DFT results

Task: estimate the r2SCAN+rVV10 result for BaAl2Te2Se2 (Cccm) (at 300 K).
Answer: a-axis κ_ph within one 100 nm crystallite 1.8 W/mK, b-axis lattice thermal conductivity of a single 100 nm grain 0.86 W/mK and intragranular κ_lat along the c axis (grain size 100 nm) 0.75 W/mK